First-principles data

crystal  system  method  remark  Mo 3d5/2 BE (vs. EF, one-point calibration to experiment) [eV]  Mo 3d5/2 binding energy shift relative to the substrate peak [eV]
Mo(110)-(2×1) with 0.5 ML of O in threefold hollow sites  surface Mo atom (bonded to O and 10 Mo, and to Cl of the adsorbate; 1.1 Å below the adsorbate-free surface's top heavy atom) beside intact adsorbed AlMe2Cl, coverage 0.89 per nm²  PBEsol ΔSCF on r²SCAN+rVV10 geometries  its lab check passed, but had no case like this; at best metastable, as a reacted form is lower  228.14  0.24